DFT results

[LAK ΔSCF on r2SCAN geometries] amorphous In2O3, In atom (with a share of the trapped electrons; neighbours O at 2.15, 2.18, 2.19 and 2.32 Å; nearest metal In at 2.88 Å; 2.01 Å from the defect) at an O vacancy (charge 0; the missing O was bonded to 3 In; nearest metals In at 1.8 Å, In at 2.0 Å, In at 2.6 Å, In at 3.5 Å and In at 3.8 Å) (remark: not checked against measurements; a learned potential made the glass; the structure isn't a minimum in HSE06): In 3d core-level binding energy shift relative to the In average in the defect-free film = -0.13 eV
[r2SCAN ΔSCF] amorphous In-Ga-Zn oxide (In:Ga:Zn = 5:1:3), In atom (neighbours O at 2.14, 2.14, 2.14, 2.26, 2.33 and 2.45 Å; nearest metal Zn at 3.06 Å; 2.08 Å from the defect) at an O vacancy (charge +2; the missing O was bonded to 2 In and 2 Zn; nearest metals In at 2.1 Å, Zn at 2.4 Å, In at 2.5 Å, Zn at 2.7 Å and Zn at 2.9 Å) (remark: not checked against measurements; a learned potential made the glass; includes a lasting rearrangement of the glass; without the cell's charged background, about 0.2 eV higher per unit of positive charge): In 3d core-level binding energy shift relative to the In average in the defect-free film = 0.27 eV
[LAK ΔSCF on r2SCAN geometries] a-InGaZnO (In:Ga:Zn = 2:3:1), In atom (neighbours O at 2.09, 2.09, 2.11, 2.15, 2.23 and 2.61 Å; nearest metal Ga at 3.23 Å), melt-quench model no. 7, without defects (remark: not checked against measurements; a learned potential made the glass): In 3d core-level binding energy shift relative to the In average in the defect-free film = -0.26 eV
[r2SCAN ΔSCF] a-InGaZnO (In:Ga:Zn = 1:1:4), In atom (with a share of the trapped electrons; neighbours O at 2.04, 2.10 and 2.16 Å; nearest metal In at 2.77 Å; 2.69 Å from the defect) at interstitial H (charge -1; as a hydroxyl; nearest metals Zn at 2.5 Å, Zn at 2.5 Å, In at 2.7 Å, Zn at 2.7 Å and Zn at 2.8 Å) (remark: not checked against measurements; a learned potential made the glass; metals trap two of the electrons, and in HSE06 such forms are almost never as stable as charge +1; includes a lasting rearrangement of the glass; without the cell's charged background, about 0.2 eV higher per unit of positive charge): In 3d core-level binding energy shift relative to the In average in the defect-free film = -0.22 eV
[LAK ΔSCF on r2SCAN geometries] amorphous In-Zn oxide (In:Zn = 5:1), In atom (neighbours O at 2.15, 2.17, 2.19, 2.26 and 2.42 Å; H at 1.86 Å; nearest metal In at 3.28 Å; 1.86 Å from the defect) at interstitial H (charge -1; as H on metal; nearest metals In at 1.9 Å, In at 2.0 Å, Zn at 2.7 Å, In at 2.9 Å and In at 3.5 Å) (remark: not checked against measurements; a learned potential made the glass; usually not the lowest form at this charge; includes a lasting rearrangement of the glass; without the cell's charged background, about 0.2 eV higher per unit of positive charge): In 3d core-level binding energy shift relative to the In average in the defect-free film = -0.20 eV
[HSE06 ΔSCF on r2SCAN geometries] indium gallium oxide (amorphous, 1 In per 2 Ga), In atom (neighbours O at 2.03, 2.11, 2.13, 2.18 and 2.19 Å; nearest metal Ga at 3.18 Å; 2.44 Å from the defect) at an O vacancy (charge +2; the missing O was bonded to 2 In and 2 Ga; nearest metals Ga at 2.3 Å, In at 2.4 Å, Ga at 2.4 Å, In at 2.4 Å and Ga at 3.3 Å) (remark: not checked against measurements; a learned potential made the glass; without the cell's charged background, about 0.2 eV higher per unit of positive charge): In 3d core-level binding energy shift relative to the In average in the defect-free film = 0.13 eV
[HSE06 ΔSCF on r2SCAN geometries] indium zinc oxide (amorphous, 2 In per 1 Zn), In atom (with a share of the trapped electrons; neighbours O at 2.11, 2.21, 2.27 and 2.52 Å; nearest metal In at 2.86 Å; 1.65 Å from the defect) at an O vacancy (charge 0; the missing O was bonded to 3 In and 1 Zn; nearest metals In at 1.6 Å, Zn at 1.8 Å, In at 2.0 Å, In at 2.9 Å and In at 3.7 Å) (remark: not checked against measurements; a learned potential made the glass; includes a lasting rearrangement of the glass): In 3d core-level binding energy shift relative to the In average in the defect-free film = -0.09 eV
[HSE06 ΔSCF on r2SCAN geometries] indium phosphide, P–P complex (P_In–P_In), charge +2, atom: In with 4 P at 2.53 to 2.65 Å, 4.1 Å from the defect (remark: such values missed their lab check, which had only other elements; one k-point can split like atoms by about 0.3 eV): ΔBE(In 3d) vs. defect-free bulk = 0.74 eV
[HSE06 ΔSCF on r2SCAN geometries] a-InGaZnO (In:Ga:Zn = 1:4:1), In atom (with a share of the trapped electrons; neighbours O at 2.16, 2.21 and 2.30 Å; nearest metal Ga at 2.99 Å; 3.71 Å from the defect) at interstitial H (charge -1; as a hydroxyl; nearest metals Ga at 2.4 Å, Ga at 2.7 Å, In at 2.8 Å, In at 3.0 Å and Ga at 3.1 Å) (remark: not checked against measurements; a learned potential made the glass; metals trap two of the electrons, and in HSE06 such forms are almost never as stable as charge +1; without the cell's charged background, about 0.2 eV higher per unit of positive charge): In 3d core-level binding energy shift relative to the In average in the defect-free film = -0.90 eV
[HSE06 ΔSCF on r2SCAN geometries] indium gallium oxide (amorphous, 1 In per 1 Ga), metal atom (of those within 4 Å) whose 1s level changes most at interstitial H (charge +1) (remark: not checked against measurements; a learned potential made the glass; without the cell's charged background, about 0.2 eV higher per unit of positive charge; some sites include a lasting rearrangement of the glass): In 3d BE shift vs. the defect-free film's In mean (lowest of 19 In sites) = -0.31 eV, ΔBE(In 3d) relative to the In mean in the defect-free film (max of 19 In sites) = 0.78 eV, average In 3d chemical shift for indium bonded to 5 O (13 sites, relative to the mean indium binding energy in the defect-free film) = 0.40 eV, average In 3d chemical shift for indium bonded to 6 O (5 sites, relative to the mean indium binding energy in the defect-free film) = 0.13 eV
[HSE06 ΔSCF on r2SCAN geometries] amorphous In-Ga-Zn oxide (In:Ga:Zn = 3:2:1), In atom (with a share of the trapped electrons; neighbours O at 2.13, 2.14, 2.35, 2.37 and 2.48 Å; nearest metal In at 2.98 Å; 5.54 Å from the defect) at interstitial H (charge -1; as a hydroxyl; nearest metals Ga at 2.5 Å, Ga at 2.6 Å, Ga at 2.6 Å, In at 2.8 Å and In at 2.8 Å) (remark: not checked against measurements; a learned potential made the glass; it may ionize in a larger cell; metals trap two of the electrons, and in HSE06 such forms are almost never as stable as charge +1; includes a lasting rearrangement of the glass; without the cell's charged background, about 0.2 eV higher per unit of positive charge): In 3d core-level binding energy shift relative to the In average in the defect-free film = -0.52 eV
[HSE06 ΔSCF on r2SCAN geometries] amorphous InGaZnO₄ quenched at 3 K/ps, metal with a share of the trapped electrons at an O vacancy (charge 0) (remark: not checked against measurements; a learned potential made the glass; some sites may ionize in a larger cell; some sites include a lasting rearrangement of the glass): mean In 3d core-level binding-energy shift over 22 In sites (relative to the In mean in the defect-free film) = -0.36 eV, In 3d BE shift vs. the defect-free film's In mean (lowest of 22 In sites) = -0.91 eV, ΔBE(In 3d) relative to the In mean in the defect-free film (max of 22 In sites) = 0.27 eV, 1σ width of the In 3d core-level shift (CLS) distribution for the 22 sites where that species is In = 0.33 eV, average In 3d chemical shift for indium bonded to 3 O (4 sites, relative to the mean indium binding energy in the defect-free film) = -0.23 eV, average In 3d chemical shift for indium bonded to 4 O (9 sites, relative to the mean indium binding energy in the defect-free film) = -0.35 eV
[HSE06 ΔSCF on r2SCAN geometries] indium gallium oxide (amorphous, 3 In per 1 Ga), In atom (neighbours O at 2.11, 2.14, 2.27, 2.28 and 2.37 Å; H at 1.84 Å; nearest metal Ga at 3.30 Å; 1.84 Å from the defect) at interstitial H (charge -1; as H on metal; nearest metals In at 1.8 Å, In at 2.1 Å, In at 2.8 Å, In at 2.9 Å and In at 3.5 Å) (remark: not checked against measurements; a learned potential made the glass; usually not the lowest form at this charge; without the cell's charged background, about 0.2 eV higher per unit of positive charge): In 3d core-level binding energy shift relative to the In average in the defect-free film = -0.03 eV
[HSE06 ΔSCF on r2SCAN geometries] indium zinc oxide (amorphous, 1 In per 1 Zn), In atom (neighbours O at 2.10, 2.15, 2.18, 2.24 and 2.62 Å; H at 1.82 Å; nearest metal In at 3.26 Å; 1.82 Å from the defect) at an O vacancy holding one H (charge -1; as H on metal; the missing O was bonded to 1 In and 3 Zn; nearest metals Zn at 2.2 Å, Zn at 2.2 Å, Zn at 2.2 Å, In at 2.3 Å and Zn at 2.7 Å) (remark: not checked against measurements; a learned potential made the glass; it may ionize in a larger cell; metals trap two of the electrons, and in HSE06 such forms are almost never as stable as charge +1; without the cell's charged background, about 0.2 eV higher per unit of positive charge): In 3d core-level binding energy shift relative to the In average in the defect-free film = -0.05 eV
[r2SCAN ΔSCF] a-InGaZnO (In:Ga:Zn = 3:1:2), In atom (neighbours O at 2.10, 2.14, 2.17, 2.25 and 2.33 Å; H at 1.90 Å; nearest metal In at 3.05 Å; 1.9 Å from the defect) at interstitial H (charge -1; as H on metal; nearest metals In at 1.9 Å, In at 2.0 Å, Zn at 2.3 Å, Zn at 2.8 Å and In at 3.2 Å) (remark: not checked against measurements; a learned potential made the glass; usually not the lowest form at this charge; without the cell's charged background, about 0.2 eV higher per unit of positive charge): In 3d core-level binding energy shift relative to the In average in the defect-free film = -0.03 eV
[HSE06 ΔSCF on r2SCAN geometries] amorphous In-Ga-Zn oxide (In:Ga:Zn = 2:1:3), In atom (neighbours O at 2.10, 2.16, 2.19 and 2.20 Å; H at 1.80 Å; nearest metal Zn at 3.10 Å; 1.8 Å from the defect) at an O vacancy with one H 3.7 Å away (charge +1; as H on metal; the missing O was bonded to 3 In and 2 Zn; the metals nearest to the vacant site are Zn at 2.2 Å, In at 2.2 Å, In at 2.3 Å, In at 2.5 Å and Zn at 2.5 Å) (remark: not checked against measurements; a learned potential made the glass; without the cell's charged background, about 0.2 eV higher per unit of positive charge): In 3d core-level binding energy shift relative to the In average in the defect-free film = -0.01 eV
[HSE06 ΔSCF on r2SCAN geometries] a-InGaZnO (In:Ga:Zn = 5:1:6), In atom (with a share of the trapped electrons; neighbours O at 2.14, 2.27, 2.34 and 2.42 Å; nearest metal Zn at 2.84 Å; 1.57 Å from the defect) at an O vacancy with one H 2.5 Å away (charge -1; as H on metal; the missing O was bonded to 2 In and 2 Zn; the metals nearest to the vacant site are In at 1.6 Å, In at 1.9 Å, In at 2.5 Å, Zn at 2.5 Å and Zn at 2.8 Å) (remark: not checked against measurements; a learned potential made the glass; it may ionize in a larger cell; metals trap two of the electrons, and in HSE06 such forms are almost never as stable as charge +1; includes a lasting rearrangement of the glass; without the cell's charged background, about 0.2 eV higher per unit of positive charge): In 3d core-level binding energy shift relative to the In average in the defect-free film = -0.10 eV
[r2SCAN ΔSCF] a-InGaZnO (In:Ga:Zn = 2:1:1), metal atom (of those within 4 Å) whose 1s level changes most at interstitial H (charge +1) (remark: not checked against measurements; a learned potential made the glass; without the cell's charged background, about 0.2 eV higher per unit of positive charge; some sites include a lasting rearrangement of the glass): average In 3d chemical shift for indium bonded to 5 O (11 sites, relative to the mean indium binding energy in the defect-free film) = 0.22 eV
[HSE06 ΔSCF] a-HfO₂/a-In₃GaZn₂O₈ stack, In atom (bonded to 5 O at 2.09 to 2.17 Å; 2.3 Å from the defect's centre; 1.8 Å into the amorphous In3GaZn2O8 from the interface) at an O vacancy (charge +2; 0.4 Å into the amorphous HfO2 from the interface) in a stack (remark: atoms' shifts narrowly missed their lab check; one small model of the interface; includes a wider rearrangement of the stack; atoms move off their sites): indium 3d binding energy minus its average over the interior of the amorphous In₃GaZn₂O₈ lacking the defect = 0.49 eV
[HSE06 ΔSCF] amorphous Al2O3 on amorphous InGaZnO4, In atom (bonded to 5 O at 2.11 to 2.41 Å and 1 Cl at 2.58 Å; bonded to the added Cl; 0.4 Å into the amorphous Al2O3 from the interface) at an O vacancy with added Cl (charge +1; 2.1 Å into the amorphous Al2O3 from the interface) in a stack (remark: atoms' shifts narrowly missed their lab check; one small model of the interface; includes a wider rearrangement of the stack; the band offset between the layers probably has the wrong sign): indium 3d binding energy minus its average over the interior of the amorphous InGaZnO₄ lacking the defect = 0.87 eV
[LAK ΔSCF on r2SCAN geometries] amorphous In-Ga oxide (In:Ga = 2:1), In atom (neighbours O at 2.07, 2.07, 2.07, 2.11 and 2.34 Å; nearest metal Ga at 3.09 Å), defect-free, quenched sample 6 (remark: not checked against measurements; a learned potential made the glass): In 3d core-level binding energy shift relative to the In average in the defect-free film = -0.03 eV
[r2SCAN ΔSCF] a-InGaZnO (In:Ga:Zn = 3:1:1), In atom (with a share of the trapped electrons; neighbours O at 2.15, 2.20, 2.24, 2.27 and 2.44 Å; nearest metal In at 2.93 Å; 1.95 Å from the defect) at an O vacancy (charge 0; the missing O was bonded to 3 In and 1 Zn; nearest metals In at 2.0 Å, In at 2.1 Å, Zn at 2.5 Å, In at 2.7 Å and Zn at 2.9 Å) (remark: not checked against measurements; a learned potential made the glass; it may ionize in a larger cell): In 3d core-level binding energy shift relative to the In average in the defect-free film = -0.58 eV
[r2SCAN ΔSCF on HSE06 geometries] a-HfO₂/a-InGa₃Zn₂O₈ stack, In atom (bonded to 6 O at 2.04 to 2.38 Å; 1.5 Å from the defect's centre; 2.3 Å into the amorphous InGa3Zn2O8 from the interface) at a Ga vacancy with added 2 H (charge +2; spin moment 1 μB; 2.3 Å into the amorphous InGa3Zn2O8 from the interface) in a stack (remark: atoms' shifts narrowly missed their lab check; one small model of the interface; the mean of any spin-split line; includes a wider rearrangement of the stack; an unsure alignment; atoms move off their sites; the passivant doesn't stay bonded at the defect): In 3d CLS vs. the same atom with the defect absent = 0.16 eV
[LAK ΔSCF on r2SCAN geometries] a-InGaZnO (In:Ga:Zn = 2:1:2), In atom (neighbours O at 2.02, 2.11, 2.14 and 2.23 Å; nearest metal Ga at 2.95 Å; 2.4 Å from the defect) at an O vacancy (charge +2; the missing O was bonded to 2 In and 1 Ga; nearest metals Ga at 2.0 Å, In at 2.4 Å, In at 2.4 Å, Zn at 3.1 Å and Ga at 3.3 Å) (remark: not checked against measurements; a learned potential made the glass; without the cell's charged background, about 0.2 eV higher per unit of positive charge): In 3d core-level binding energy shift relative to the In average in the defect-free film = 1.01 eV
[LAK ΔSCF on r2SCAN geometries] amorphous In-Zn oxide (In:Zn = 1:2), In atom (neighbours O at 2.08, 2.10, 2.11 and 2.16 Å; H at 1.83 Å; nearest metal Zn at 2.85 Å; 1.83 Å from the defect) at interstitial H (charge -1; as H on metal; nearest metals In at 1.8 Å, Zn at 1.9 Å, Zn at 2.1 Å, In at 2.9 Å and In at 2.9 Å) (remark: not checked against measurements; a learned potential made the glass; usually not the lowest form at this charge; without the cell's charged background, about 0.2 eV higher per unit of positive charge): In 3d core-level binding energy shift relative to the In average in the defect-free film = -0.39 eV
[r2SCAN ΔSCF] alpha-tin monoxide, vacancy–In complex (V_O–In_Sn), charge +1, atom: In with 3 O at 2.28 to 2.41 Å, part of the defect (remark: such values missed their lab check, which had only other elements): ΔEB(In 3d) relative to In_Sn (q = -1) = 0.54 eV, In 3d initial-state CLS vs. In_Sn (q = -1) = 0.59 eV, In 3d XPS shift due to final-state effects (referenced to indium substituting for tin in the -1 charge state) = -0.05 eV
[HSE06 ΔSCF] a-Al₂O₃/a-In₃GaZn₂O₈ stack, In atom (bonded to 5 O at 2.06 to 2.34 Å; 5.3 Å from the defect's centre; 7.0 Å into the amorphous In3GaZn2O8 from the other interface) at an O vacancy with added N (charge +4; spin moment 1 μB; 6.9 Å into the amorphous In3GaZn2O8 from the interface) in a stack (remark: atoms' shifts narrowly missed their lab check; one small model of the interface; the mean of any spin-split line; includes a wider rearrangement of the stack; an unsure alignment; atoms move off their sites): In 3d CLS vs. the same atom with the defect absent = 0.98 eV
[r2SCAN ΔSCF] a-InGaZnO (In:Ga:Zn = 1:2:1), metal with a share of the trapped electrons at an O vacancy holding one H (charge -1; with two electrons trapped on metals) (remark: not checked against measurements; a learned potential made the glass; without the cell's charged background, about 0.2 eV higher per unit of positive charge; some sites may ionize in a larger cell; some sites aren't minima in HSE06; some sites include a lasting rearrangement of the glass; most sites are probably less stable than at charge +1): average In 3d chemical shift for indium bonded to 3 O (3 sites, relative to the mean indium binding energy in the defect-free film) = -0.66 eV, average In 3d chemical shift for indium bonded to 4 O (13 sites, relative to the mean indium binding energy in the defect-free film) = -0.47 eV, average In 3d chemical shift for indium bonded to 5 O (3 sites, relative to the mean indium binding energy in the defect-free film) = -0.59 eV
[HSE06 ΔSCF on r2SCAN geometries] a-InGaZnO (In:Ga:Zn = 4:1:1), In atom (neighbours O at 2.08, 2.08, 2.12, 2.13 and 2.34 Å; nearest metal In at 2.94 Å; 2.32 Å from the defect) at an O vacancy (charge +2; the missing O was bonded to 3 In; nearest metals In at 2.3 Å, In at 2.4 Å, In at 2.8 Å, In at 3.6 Å and In at 3.6 Å) (remark: not checked against measurements; a learned potential made the glass; includes a lasting rearrangement of the glass; without the cell's charged background, about 0.2 eV higher per unit of positive charge): In 3d core-level binding energy shift relative to the In average in the defect-free film = 0.63 eV
[PBEsol ΔSCF on r2SCAN geometries] beta-gallium(III) oxide, Mg–In complex (Mg_Ga–In_Ga), charge -1, on the Ga site with 6 O at 1.94 to 2.07 Å, atom: In with 6 O at 2.09 to 2.21 Å, part of the defect (remark: such values missed their lab check, which had only other elements): ΔEB(In 3d) relative to In_Ga (q = 0) = -0.42 eV
[r2SCAN ΔSCF] indium zinc oxide (amorphous, 1 In per 5 Zn), In atom (with a share of the trapped electrons; neighbours O at 2.15, 2.22, 2.25 and 2.49 Å; nearest metal Zn at 2.61 Å; 2.44 Å from the defect) at an O vacancy holding one H (charge -1; as H on metal; the missing O was bonded to 2 In and 2 Zn; nearest metals Zn at 1.8 Å, In at 2.3 Å, In at 2.4 Å, Zn at 2.7 Å and Zn at 3.6 Å) (remark: not checked against measurements; a learned potential made the glass; it may ionize in a larger cell; metals trap two of the electrons, and in HSE06 such forms are almost never as stable as charge +1; without the cell's charged background, about 0.2 eV higher per unit of positive charge): In 3d core-level binding energy shift relative to the In average in the defect-free film = -0.53 eV
[HSE06 ΔSCF] a-HfO₂/a-InGaZn₄O₇ stack, In atom (bonded to 5 O at 2.07 to 2.25 Å; 3.3 Å from the defect's centre; 0.6 Å into the amorphous InGaZn4O7 from the interface) at an O vacancy (charge 0; 2.0 Å into the amorphous InGaZn4O7 from the interface) in a stack (remark: atoms' shifts narrowly missed their lab check; one small model of the interface; includes a wider rearrangement of the stack; atoms move off their sites): In 3d CLS vs. the same atom with the defect absent = 0.35 eV